Computed values

We ran r²SCAN on HSE06 geometries on Sn on Si's site next to interstitial Ni in diamond cubic Si (Fd-3m) (charge +1, spin 1/2, about Cs symmetry, nucleus: Sn with 4 Si at 2.51 to 2.66 Å and 1 Ni at 2.52 Å, part of the defect, 2.52 Å from the atom with the most spin) (remark: sensitive to the k-mesh; the isotropic part lacks core polarization) and found that its isotropic ¹¹⁹Sn hyperfine coupling a is -28.5 MHz and its axial ¹¹⁹Sn hyperfine coupling b (A∥ = a + 2b) is -86.3 MHz.
We ran r²SCAN ΔSCF on r²SCAN+rVV10 geometries on a Ta atom (in Cl3Ta; bonded to 3 Cl, and to 4 Ta of the surface) of reacted TaCl5 (split into Cl3Ta (on Ta) and 2 × Cl (on Ta)) on pristine Ta(110) (adsorption density 0.81 nm⁻²) (remark: its lab check passed, but had no case like this; other products may be lower; less sure for a transition metal in a compound) and found that its core-level Ta 4f7/2 binding energy (from the Fermi level, calibrated to one measured line) is 22.89 eV, its core-level Ta 4f7/2 binding-energy shift (relative to the substrate's own line) is 1.32 eV, its initial-state part of the Ta 4f7/2 shift (relative to the substrate's own line) is 1.57 eV and its final-state (screening) part of the Ta 4f7/2 shift (relative to the substrate's own line) is -0.25 eV.
When an O atom (bonded to 3 Ga; 2.66 Å from the defect) at an O vacancy with one H 2.4 Å away (charge -1; as H on metal; the missing O was bonded to 3 Ga; the metals nearest to the vacant site are Ga at 1.5 Å, Ga at 1.7 Å, Ga at 2.1 Å, Ga at 3.1 Å and Zn at 3.4 Å) in amorphous Ga-Zn oxide (Ga:Zn = 5:1) is calculated with HSE06 on r²SCAN geometries (remark: such values missed their lab check; a learned potential made the glass; metals trap two of the electrons), the quadrupole coupling C_Q of ¹⁷O is 5.79 MHz.
When a Zn atom (neighbours O at 1.94, 1.97 and 1.97 Å; H at 1.69 Å; nearest metal Zn at 2.90 Å; 1.69 Å from the defect) at two interstitial H from a split H2 (charge 0; as one H on metal and a hydroxyl; the metals nearest to either H are Zn at 1.7 Å, Zn at 1.7 Å, Zn at 2.3 Å, Zn at 2.4 Å and Zn at 2.6 Å) in amorphous InZnO_x (In/Zn = 1/5) is calculated with LAK on r²SCAN geometries (remark: such values missed their lab check; a learned potential made the glass), the quadrupole coupling C_Q of ⁶⁷Zn is -11.5 MHz and the field-gradient asymmetry η is 0.70.
We ran HSE06 (relaxed in HSE06) + transition-state theory with r²SCAN prefactors on H interstitial in amorphous In-Ga-Zn-O (In:Ga:Zn = 2:1:2) (realization no. 5 of the 161-atom cell) (remark: a learned potential made the glass; the activation energy is too high, to judge by measurements) and found that its log10 of the defect's diffusivity in cm²/s (charge +1, at 100 °C) is -19.5, its log10 of the defect's diffusivity in cm²/s (charge +1, at 200 °C) is -15.6 and its log10 of the defect's diffusivity in cm²/s (charge +1, at 300 °C) is -13.1.
We ran r²SCAN+rVV10 on the etch step *OH + *OH → *O + H2O(g) (H2O forming from OH and a neighbouring OH; once the site has reacted with 2 HF) on bare GeO2 rutile (110) (cell area 1.07 nm²) (remark: sensitive to the slab's thickness) and found that its change in the cell's outward dipole (at the transition state, from the surface before the step) is -0.16 e Å, its highest occupied level of the slab (after the step, with any gaseous product gone, relative to vacuum) is -8.78 eV, its lowest unoccupied level of the slab (after the step, with any gaseous product gone, relative to vacuum) is -6.55 eV and its change in the cell's outward dipole (after the step, with any gaseous product gone, from the surface before the step) is -0.40 e Å.
We ran r²SCAN+rVV10//rev-vdW-DF2 on the reaction Al(N(CH3)2)3* + ZrF4* → Al(N(CH3)2)3F* + ZrF3* on Al-terminated D023-ZrAl3(110) (remark: the same calculation in rev-vdW-DF2 missed its lab check) and found that its activation barrier from the separately adsorbed reactants is 1.70 eV.
When the gas-phase dissociative ionization e⁻ + WCl5(NiPr2) → WCl4(NiPr2) + Cl⁺ + 2 e⁻ is calculated with PBE0-D3(BJ)//ωB97X-D3(BJ) (remark: not checked against measurements), the thermochemical threshold energy at 0 K is 14.87 eV.
When substitutional gallium on the aluminum site next to substitutional magnesium on the aluminum site in theta-alumina (charge 0, spin 1/2, on the Al site with 4 O at a mean 1.77 Å and the Al site with 6 O at a mean 1.93 Å, about C1 symmetry, nucleus: Mg with 6 O at 1.96 to 2.13 Å, part of the defect, 2.13 Å from the atom with the most spin) is calculated with DD-PBE0 on HSE06 geometries (remark: HSE06, which gave the structure, may spread the hole too far; the isotropic part lacks core polarization), the isotropic ²⁵Mg hyperfine coupling a is 1.73 MHz and the axial ²⁵Mg hyperfine coupling b (A∥ = a + 2b) is -0.29 MHz.
When substitutional sulfur on the oxygen site next to substitutional tantalum on the hafnium site in monoclinic hafnium oxide (charge -1, spin 1, on the O site with 3 Hf at a mean 2.08 Å, about C1 symmetry, nucleus: Hf with 6 O at 2.03 to 2.26 Å and 1 S at 2.53 Å, 3.49 Å from the atom with the most spin) is calculated with PBEsol on HSE06 geometries (remark: hardly checked against measurements for such a metal; the isotropic part lacks core polarization), the isotropic ¹⁷⁷Hf hyperfine coupling a is 18.7 MHz and the axial ¹⁷⁷Hf hyperfine coupling b (A∥ = a + 2b) is 0.49 MHz.
When a Zn atom (bonded to 3 O and 1 H; to 4 O without the defect; 1.77 Å from the defect) at interstitial H (charge -1; as H on metal; nearest metals Ga at 1.7 Å, Zn at 1.8 Å, Ga at 2.7 Å, Ga at 3.1 Å and In at 3.2 Å) in amorphous In-Ga-Zn oxide (In:Ga:Zn = 2:3:1) is calculated with HSE06 on r²SCAN geometries (remark: such values missed their lab check; a learned potential made the glass; usually not the lowest form at this charge), the quadrupole coupling C_Q of ⁶⁷Zn is 16.4 MHz.
We ran r2SCAN meta-GGA on an In atom (bonded to 6 O; to 5 O without the defect; 3.48 Å from the defect) at an O vacancy (charge +2; the missing O was bonded to 3 In and 1 Zn; nearest metals In at 2.0 Å, Zn at 2.3 Å, In at 2.4 Å, In at 2.7 Å and In at 3.5 Å) in amorphous InZnO_x (In/Zn = 1/3) (remark: not checked against measurements; a learned potential made the glass; includes a lasting rearrangement of the glass; without the cell's charged background, about 0.2 eV higher per unit of positive charge; with the core hole its sign may differ) and found that its initial-state In 1s binding-energy shift (relative to its element's mean in the defect-free film) is -0.06 eV and its initial-state In 1s binding-energy shift (relative to the same atom without the defect) is 0.05 eV.
We ran DD-PBE0 on HSE06 geometries on substitutional magnesium on the boron site next to the hydrogen interstitial in hexagonal boron nitride (at the measured lattice, charge +1, spin 1/2, about C1 symmetry, nucleus: B with 3 N at 1.44 to 1.45 Å, 1.44 Å from the atom with the most spin) and found that its isotropic ¹¹B hyperfine coupling a is -13.8 MHz, its axial ¹¹B hyperfine coupling b (A∥ = a + 2b) is 5.01 MHz, its quadrupole coupling eQVzz/h of ¹¹B is 3.68 MHz and its net spin on the atom (in its Voronoi cell) is 0.005 electrons.
When the elementary step Al(CH3)3* → Al(CH3)2* + CH3* over Mo(110) in the presence of 4.5 preadsorbed N(CH3)2 species per nm² (supercell area of 1.12 nm²) is calculated with RPBE//rev-vdW-DF2 (remark: the layer rearranges into a higher form than its reference, and a lower one may exist; the barrier may be far too high, as the top wasn't joined to the reactant; no saddle, as the path falls straight to the products), the energy of the proposed path's top relative to the gas-phase reactant is 3.28 eV.
We ran r²SCAN+rVV10//rev-vdW-DF2 on the reaction Al(N(CH3)2)Cl2* → AlCl2* + N(CH3)2* on Al/Cu-terminated θ-CuAl2(101) (remark: the same calculation in rev-vdW-DF2 missed its lab check) and found that its activation barrier from the adsorbed reactant is 0.64 eV and its energy of the transition state relative to the gas-phase reactant is -1.77 eV.
We ran r2SCAN meta-GGA on an O atom (bonded to 3 Ga at 1.90 to 1.92 Å) in amorphous Ga2O3 (defect-free, quenched sample 5) (remark: such values missed their lab check; a learned potential made the glass) and found that its quadrupole coupling C_Q of ¹⁷O is 5.11 MHz and its field-gradient asymmetry η is 0.25.
We ran r2SCAN meta-GGA on an O atom (bonded to 2 In and 1 Zn; 2.62 Å from the defect) at interstitial H (charge -1; as a hydroxyl; nearest metals Zn at 2.5 Å, Zn at 2.6 Å, In at 2.8 Å, Ga at 2.9 Å and Zn at 3.1 Å) in low-density a-InGaZnO4 (ρ = 5.24 g/cm³) (remark: such values missed their lab check; a learned potential made the glass; the structure isn't a minimum in HSE06; metals trap two of the electrons, and in HSE06 such forms are almost never as stable as charge +1) and found that its quadrupole coupling C_Q of ¹⁷O is 4.72 MHz and its field-gradient asymmetry η is 0.56.
When polar orthorhombic (Pca21) ZrO2 with In on 6.25% of the cation sites and compensating vacancies on 1.56% of the O sites ((001)-oriented film at -2% biaxial strain, single Zr30In2O63 special quasirandom structure, lowest unconstrained polarization-switching path found for 32 formula units) is calculated with HSE06 on r²SCAN+rVV10 geometries, the calculated band gap (at the transition state) is 5.1 eV.
When interstitial Zn in amorphous SrTiO3 (most stable site in each amorphous cell, cell-averaged) is calculated with DD-PBE0 on r²SCAN geometries (remark: not checked against measurements; a learned potential made the glass; a charge between them is left out, as it didn't stay on the guest), the transition level above valence band (+2/0) is 4.33 eV.
We ran r2SCAN meta-GGA on an O atom (bonded to 3 In and 1 Ga; 3.12 Å from the defect) at interstitial H (charge +1; as a hydroxyl; nearest metals In at 2.3 Å, Ga at 2.4 Å, Ga at 2.7 Å, In at 3.0 Å and In at 3.2 Å) in amorphous InGaO_x (In/Ga = 2/1) (remark: such values missed their lab check; a learned potential made the glass; the sign means little, as η is near 1) and found that its quadrupole coupling C_Q of ¹⁷O is 2.30 MHz and its field-gradient asymmetry η is 0.95.
We ran DD-PBE0 on HSE06 geometries on Hf on Y's site next to a vacancy of Y in cubic Y2O3 (Ia-3) (charge -1, spin 1/2, on the Y site with 6 O at a mean 2.28 Å and the Y site with 6 O at a mean 2.28 Å, about C1 symmetry, nucleus: O with 4 Y at 2.26 to 2.33 Å, 2.79 Å from the atom with the most spin) (remark: this charge is never the stable one) and found that its isotropic ¹⁷O hyperfine coupling a is -6.21 MHz, its axial ¹⁷O hyperfine coupling b (A∥ = a + 2b) is -6.80 MHz, its quadrupole coupling eQVzz/h of ¹⁷O is -1.23 MHz and its net spin on the atom (in its Voronoi cell) is 0.037 electrons.
We ran r2SCAN meta-GGA on substitutional antimony on the silicon site in titanium disilicide (TiSi2) (Cmcm) (lowest-energy inequivalent site) (remark: not checked against measurements) and found that its solution energy (against bulk Sb and bulk Si) is 1.65 eV.
When an ordered monolayer of the phosphonic acid C18H39O3P (R-PO(OH)2 → RPO3* + H2, R = octadecyl) on pristine Pt(111) (packing density 4.28 molecules/nm², 2 per supercell) is calculated with r²SCAN+rVV10 on rev-vdW-DF2 geometries (remark: not checked against measurements), the reaction energy per molecule (from the uncoated surface and the gas, negative if favourable) is -1.56 eV and the work function of the uncoated surface is 5.84 eV.
When an O vacancy with added H and F (charge +2; 2.9 Å into the amorphous InGaZnO4 from the interface; nearest its centre are Zn at 0.9 Å, F at 1.5 Å and O at 1.7 Å) in a stack of a-SiO2/a-InGaZnO4 stack is calculated with PBEsol on HSE06 geometries (remark: atoms' shifts narrowly missed their lab check; one small model of the interface; includes a wider rearrangement of the stack), the initial-state O 1s binding-energy shift caused by the defect (one atom 3.8 Å from the defect's centre, the lower in value of 2 sorts there) is 0.34 eV, the initial-state O 1s binding-energy shift caused by the defect (one atom 3.8 Å from the defect's centre, the higher in value of 2 sorts there) is 0.74 eV, the initial-state O 1s binding-energy shift caused by the defect (one atom 3.9 Å from the defect's centre) is 0.90 eV, the initial-state O 1s binding-energy shift caused by the defect (one atom 4.2 Å from the defect's centre) is 0.57 eV, the initial-state In 3d binding-energy shift caused by the defect (one atom 4.3 Å from the defect's centre) is 0.49 eV and the initial-state O 1s binding-energy shift caused by the defect (one atom 4.5 Å from the defect's centre) is 0.56 eV.
When N on O's site with added H near the interface of amorphous Al2O3 on amorphous InGaZn4O7 (6.4 Å into the amorphous InGaZn4O7 from interface 1) is calculated with r2SCAN meta-GGA (remark: one site in one model; includes a wider rearrangement of the stack; not checked against measurements), the binding energy (positive if bound) relative to a free H atom (charge +4 before and after) is 3.99 eV.
When the reaction Ta(CH3OH)(CH3O)4(NH2)* → Ta(CH3O)4(NH2)* + CH3OH* on N-terminated ε-TaN(10-11) is calculated with optB88-vdW//rev-vdW-DF2 (remark: the same calculation in rev-vdW-DF2 missed its lab check), the activation barrier from the adsorbed reactant is 0.31 eV.
When an O atom (bonded to 3 Zn; to 4 Zn without the defect; 3.01 Å from the defect) at an O vacancy (charge +2; the missing O was bonded to 1 Ga and 2 Zn; nearest metals Ga at 1.9 Å, Zn at 2.6 Å, Zn at 3.0 Å, Ga at 3.0 Å and Zn at 3.6 Å) in amorphous GaZnO_x (Ga/Zn = 1/2) is calculated with HSE06 on r²SCAN geometries (remark: such values missed their lab check; a learned potential made the glass), the quadrupole coupling C_Q of ¹⁷O is 3.09 MHz.
When the reaction HCl* → Cl* + H* on Al/Rh-terminated RhAl(110) precovered with 7.9 P per nm² (supercell area of 1.01 nm²) is calculated with RPBE//rev-vdW-DF2 (remark: the layer has a lower arrangement that the search missed; the surface itself rearranges; the search may have missed a lower arrangement of the layer; the clean surface's value is doubtful), the energy of the transition state less that on the clean surface, both relative to the gas is -0.11 eV.
We ran harmonic transition-state theory on RPBE//rev-vdW-DF2 on the reaction Si2H6* → 2 SiH3* on Ru/Si-terminated CsCl-type RuSi(110) precovered with 3.1 PF3 per nm² (0.97 nm² cell) (remark: an adsorbate has partly split; it may split as it lands; the barrier may be too low, as DFT didn't follow the whole path) and found that its log10 of the forward rate constant in s⁻¹ (200 °C) is 3.1, its log10 of the forward rate constant in s⁻¹ (300 °C) is 4.8 and its log10 of the forward rate constant in s⁻¹ (400 °C) is 5.9.
We ran optB88-vdW//rev-vdW-DF2 on the reaction Ru(CH2CHCH2)2(cod)* + O* → Ru(CH2CHCH2)(CH2CHCH)(cod)* + OH* on Ru(0001) precovered with 7.5 O per nm² (1.59 nm² cell, cod: 1,5-cyclooctadiene) (remark: the same calculation in rev-vdW-DF2 missed its lab check on clean surfaces' barriers; the clean surface's cell may differ in width) and found that its energy of the transition state less that on the clean surface, both relative to the gas is 0.56 eV.
When substitutional bismuth on the zirconium site in monoclinic zirconia (P21/c) (total spin moment of 1 μB in the 0 charge state and 0 μB in the -1 charge state) is calculated with r2SCAN meta-GGA (remark: one charge is never the lowest (negative U)), the mass-weighted displacement ΔQ between the charge states (0/-1) is 1.26 amu^½ Å and the largest displacement of an atom between the charge states (0/-1) is 0.11 Å.
When Ta-site Bi in amorphous Cu50Ta50 (mean across local environments, one per site) is calculated with r2SCAN meta-GGA (remark: not checked against measurements; a learned potential made the glass; some hops end in hardly any well; only 2 sites gave a value; sites were chosen for an easy hop of the host's atom), the barrier to hop into a neighbouring Ta vacancy is 0.21 eV.